Simulation summary

Within r2SCAN, CuGaSi2P4 (space group Pc, #7) is found to have a ρ of 3.54 g cm⁻³, an energy above the lowest-energy combination of other phases of 10 meV/atom and a crystal binding energy relative to isolated atoms of 4.05 eV/atom.
Co7Pt3 (space group C2/m) was studied in r2SCAN, where its ρ equals 13.32 g cm⁻³, its energy above the lowest-energy combination of other phases equals 41 meV/atom, its crystal binding energy relative to isolated atoms equals 5.09 eV/atom and its N(EF) equals 0.70 per eV per atom.
Within r2SCAN, Lu7GeNb7WO32 (space group P1, #1) is found to have a ρ of 7.65 g cm⁻³, an energy above the lowest-energy combination of other phases of 32 meV/atom and a crystal binding energy relative to isolated atoms of 6.93 eV/atom.
Within r²SCAN+rVV10, magnesium orthovanadate (space group Cmce, #64) is found to have a ρ of 3.55 g cm⁻³, an energy above the lowest-energy combination of other phases of -30 meV/atom and a crystal binding energy relative to isolated atoms of 5.81 eV/atom. In experiments on it, the density is 3.473 g/cm³ (orthorhombic, calculated crystallographic density).
Within r²SCAN+rVV10, BaLaTe2 (space group R-3m, #166) is found to have a ρ of 5.86 g cm⁻³, an energy above the lowest-energy combination of other phases of 28 meV/atom, a crystal binding energy relative to isolated atoms of 4.82 eV/atom and a N(EF) of 0.51 per eV per atom.
Within r2SCAN, Mn8Sn5 (space group Pnma, #62) is found to have a ρ of 7.15 g cm⁻³, an energy above the lowest-energy combination of other phases of 6 meV/atom, a crystal binding energy relative to isolated atoms of 3.30 eV/atom and a N(EF) of 0.52 per eV per atom.
Within r2SCAN, FeIrSi (space group Pnma) is found to have a ρ of 11.20 g cm⁻³, an energy above the lowest-energy combination of other phases of 72 meV/atom, a crystal binding energy relative to isolated atoms of 5.92 eV/atom and a N(EF) of 0.15 per eV per atom.
Zr2Si2Te3Se4 (space group P-1, #2) was studied in r²SCAN+rVV10, where its ρ equals 4.62 g cm⁻³, its energy above the lowest-energy combination of other phases equals 34 meV/atom and its crystal binding energy relative to isolated atoms equals 4.48 eV/atom.
cesium cadmium tribromide (space group Pm-3m, #221) was studied in r2SCAN, where its ρ equals 4.74 g cm⁻³ and its crystal binding energy relative to isolated atoms equals 2.62 eV/atom. Measurements on CsCdBr3 (hexagonal, P63/mmc) find a density of 4.77 g/cm³.
B144O23S (space group P3m1) (no spin) was studied in r2SCAN, where its ρ equals 2.63 g cm⁻³ and its crystal binding energy relative to isolated atoms equals 6.41 eV/atom.
Within r2SCAN, IrTaO5 (space group Cc) is found to have a ρ of 9.41 g cm⁻³, an energy above the lowest-energy combination of other phases of 79 meV/atom, a crystal binding energy relative to isolated atoms of 6.06 eV/atom and a N(EF) of 0.22 per eV per atom.
Within r²SCAN+rVV10, Mg4TeSe3 (space group I-42m) is found to have a ρ of 3.46 g cm⁻³, an energy above the lowest-energy combination of other phases of 29 meV/atom and a crystal binding energy relative to isolated atoms of 3.57 eV/atom.
Within r2SCAN, ZnTaNbO6 (space group P21212, #18) is found to have a ρ of 7.06 g cm⁻³, an energy above the lowest-energy combination of other phases of 0 meV/atom and a crystal binding energy relative to isolated atoms of 6.38 eV/atom.
Within PBEsol, Cs2Zr9Ru12Al5Bi2 (space group P-4m2, #115) is found to have a ρ of 8.05 g cm⁻³, an energy above the lowest-energy combination of other phases of 50 meV/atom and a N(EF) of 0.67 per eV per atom.
Nb2In2C (space group P63/mmc) was studied in r2SCAN, where its ρ equals 7.99 g cm⁻³, its crystal binding energy relative to isolated atoms equals 5.48 eV/atom and its N(EF) equals 0.416 per eV per atom.
Ag15Pd2Ir15S32 (space group P2/m, #10) was studied in r2SCAN, where its ρ equals 7.62 g cm⁻³, its energy above the lowest-energy combination of other phases equals 21 meV/atom and its crystal binding energy relative to isolated atoms equals 4.33 eV/atom.
Within r²SCAN+rVV10, Cu2MgSiTe4 (space group Pmn21, #31) is found to have a ρ of 5.22 g cm⁻³, an energy above the lowest-energy combination of other phases of 27 meV/atom and a crystal binding energy relative to isolated atoms of 3.43 eV/atom.
AcSCl (space group F-43m, #216) was studied in r²SCAN+rVV10, where its ρ equals 5.64 g cm⁻³, its energy above the lowest-energy combination of other phases equals 23 meV/atom and its crystal binding energy relative to isolated atoms equals 5.46 eV/atom.
CuV13Mo14O77 (space group R3, #146) was studied in r²SCAN+rVV10, where its ρ equals 3.84 g cm⁻³, its energy above the lowest-energy combination of other phases equals 130 meV/atom and its crystal binding energy relative to isolated atoms equals 5.63 eV/atom.
Cu2HgSiTe2Se2 (space group C2, #5) was studied in r²SCAN+rVV10, where its ρ equals 6.44 g cm⁻³, its energy above the lowest-energy combination of other phases equals 31 meV/atom and its crystal binding energy relative to isolated atoms equals 3.25 eV/atom.
Ti2Re (space group I4/mmm, #139) was studied in r2SCAN, where its ρ equals 9.73 g cm⁻³, its energy above the lowest-energy combination of other phases equals 19 meV/atom, its crystal binding energy relative to isolated atoms equals 5.96 eV/atom and its N(EF) equals 0.55 per eV per atom.
Sc2Al2Si2C5 (space group R-3m) was studied in r2SCAN, where its ρ equals 3.47 g cm⁻³, its energy above the lowest-energy combination of other phases equals 94 meV/atom and its crystal binding energy relative to isolated atoms equals 6.09 eV/atom.
Li2Bi2TeSe3 (space group R-3m) was studied in r²SCAN+rVV10, where its ρ equals 6.50 g cm⁻³ and its crystal binding energy relative to isolated atoms equals 3.11 eV/atom.
Within r2SCAN, CsPd2Sn (space group Pmmn, #59) is found to have a ρ of 6.46 g cm⁻³, a crystal binding energy relative to isolated atoms of 3.44 eV/atom and a N(EF) of 0.434 per eV per atom.
Within r2SCAN, Ti3Zn2O (space group P4132) is found to have a ρ of 6.11 g cm⁻³, an energy above the lowest-energy combination of other phases of -6 meV/atom, a crystal binding energy relative to isolated atoms of 4.46 eV/atom and a N(EF) of 0.65 per eV per atom.
Within r2SCAN, YAu3 (space group Pmmn, #59) is found to have a ρ of 14.23 g cm⁻³, an energy above the lowest-energy combination of other phases of -27 meV/atom, a crystal binding energy relative to isolated atoms of 4.36 eV/atom and a N(EF) of 0.32 per eV per atom.
Pt3Ag (space group R-3m, #166) was studied in r2SCAN, where its ρ equals 18.39 g cm⁻³, its crystal binding energy relative to isolated atoms equals 4.99 eV/atom and its N(EF) equals 1.15 per eV per atom.
Li6OTe2 (space group Fm-3m) was studied in r2SCAN, where its ρ equals 3.28 g cm⁻³, its energy above the lowest-energy combination of other phases equals 81 meV/atom and its crystal binding energy relative to isolated atoms equals 3.25 eV/atom.
MgSb2S4 (space group C2/m, #12) was studied in r2SCAN, where its ρ equals 3.51 g cm⁻³, its energy above the lowest-energy combination of other phases equals -11 meV/atom and its crystal binding energy relative to isolated atoms equals 3.37 eV/atom.
Cu4TaW3O16 (space group P1, #1) was studied in r2SCAN, where its ρ equals 7.90 g cm⁻³, its energy above the lowest-energy combination of other phases equals 35 meV/atom, its crystal binding energy relative to isolated atoms equals 5.70 eV/atom and its N(EF) equals 0.16 per eV per atom.
Within r²SCAN+rVV10, ZrW2O8 (space group P-1) is found to have a ρ of 7.00 g cm⁻³ and an energy above the lowest-energy combination of other phases of 97 meV/atom. Experimentally, ZrW2O8 (P213) has a density of 5.072 g/cm³.
Within r2SCAN, TmNi4P2 (space group P42/mnm, #136) is found to have a ρ of 8.86 g cm⁻³, an energy above the lowest-energy combination of other phases of -4 meV/atom and a N(EF) of 0.68 per eV per atom.